Computed values

| crystal | case | functional | remark | bond length F-Si (to the surface) [Å] | height above the adsorbate-free surface's top heavy atom [Å] |
|---|---|---|---|---|---|
| (NH₂ + H)/Si(100)-(2×1) (one pair per dimer, all NH₂ on one side of the row) | F atom (bonded to Si of the surface; one of 3 alike) of reacted ClF3 (split into Cl (on Si) and 3 × F (on Si)), adsorbed at a surface density of 0.85 × 10¹⁴ per cm² | r²SCAN+rVV10 | other products may be lower | 1.62 | -1.9 |